When W4Rh [I4/m] is calculated with PBEsol, the enthalpy of formation is 0.15 eV/atom. When Cs2Rb2BeAsP [R3m] (+1.5% biaxial strain in the (0001) plane) is calculated with DD-r²SCANH, the calculated bandgap energy is 2.07 eV. When Ti3Mo2Si2C7 [R3m] is calculated with AM05 (remark: doubtful: it includes the strain energy of another functional's geometry), the enthalpy of formation is 0.12 eV/atom. When orthorhombic Cu3PS4 [Pmn2_1, orthorhombic] (biaxially strained by +1.6% in the (001) plane) is calculated with PBEsol, the strain energy E_s is 4.690 meV per atom and the average in-plane normal stress (+ tensile, − compressive) is 2.754 GPa. When rhombohedral LaCo2Ga [R-3m, rhombohedral] is calculated with HSE06, the incompressibility is 71 GPa. When rhombohedral InSc3SeTe5 [R3m, rhombohedral] is calculated with r²SCAN+D3(BJ), the minimum optical phonon frequency ω_min at the Γ point (imaginary modes negative) is -30.28 cm-1. We ran HSEsol on rhombohedral Pb3CdSe3Te [R3m, rhombohedral] and found that its effective mass of electrons is 0.20 mₑ. We ran LDA on rhombohedral Sn3Ge2CPb2 [R3m, rhombohedral] and found that its D(E) averaged from about 0.4 eV below to about 0.4 eV above E_F is 0.203 states/eV per atom and its highest zone-center phonon frequency of the computed cell is 601.3 cm-1. When B2 CoAl is calculated with MS-PBEl, the D(E) averaged from about 0.2 eV below to about 0.2 eV above E_F is 0.406 states/eV per atom and the mean Fermi velocity ⟨v_F⟩ is 2.883 10⁵ m/s. When orthorhombic BiN2F5 [Immm, orthorhombic] (sheared by +2.4% between the [010] and [100] axes) is calculated with rVV10, the minimum optical phonon frequency ω_min at the Γ point (imaginary modes negative) is 39.61 cm-1. We ran PBEsol on tetragonal ordered In0.25Al0.75Sb [I-42m, tetragonal] (biaxially strained by +1% in the (100) plane) (remark: doubtful) and found that its one-third of the trace of the high-frequency dielectric tensor is 13.22 and its zero-frequency electronic refractive index (directional average) is 3.635. When tetragonal MoAgNi2 [I-4m2, tetragonal] (using the MoRuNi2 cell parameters) is calculated with AM05, the net spin moment is 0.00 μ_B/atom. When trigonal LaMnSbO6 [P312, trigonal] is calculated with PET-OMat-S (machine-learned potential) (remark: without LO-TO splitting), the top zone-centre optical mode is 651 cm-1. We ran r2SCAN on hexagonal TaIrGe [P-6m2, hexagonal] and found that its enthalpy of formation is -0.52 eV/atom. When hexagonal AgCuAl2O4 [P-6m2, hexagonal] (biaxially strained by +1% in the (0001) plane) is calculated with PBEsol, the volume per atom is 10.6 Å3/atom. When cubic NbAl [Fd-3m, cubic] (using the WAl cell parameters) is calculated with r2SCAN (remark: doubtful), the mean Fermi velocity ⟨v_F⟩ is 4.533 10⁵ m/s.